## MgIr2PtGaGe [Pnma]
DFT-r2SCAN results
volume per atom: 15 Å³/atom

## CeCmO4 [I41/amd]
DFT-r2SCAN results
ΔEf: -3.4 eV atom⁻¹

## AgAsSe2 [C2/c]
r²SCAN+rVV10 results
bulk modulus B0: 28 GPa

## SrAlTaO5 [C2/c]
DFT-HSE06 results
computed minimum direct band gap: 5.63 eV
computed electronic band gap Eg with SOC included: 5.47 eV

## Ti2PTe2 [R-3m]
r²SCAN+rVV10 results
ρ_calc: 5.73 g/cm3
E_hull (compound itself excluded from the hull): -11 meV atom⁻¹
E_coh per atom: 4.72 eV atom⁻¹
DOS at the Fermi level: 0.40 per eV per atom

## In10Ga4Se21 [P31c]
r²SCAN+rVV10 results
G-modulus: 8 GPa
Young's modulus of elasticity: 23 GPa

## BiMgSbO6 [P312]
DFT-HSE06 results
magnetization M: 0.0 Bohr magnetons per atom

## MgBe2Se3 [Imm2]
r²SCAN+rVV10 results
volume per atom: 20 Å³/atom